Task: estimate the rigid-ion Morse (force field) result for ordered Ge₀.₂₅Si₀.₇₅O₂ in P312.
Answer: relative energy E_rel (reference: P3 ordering) -0.058 meV per atom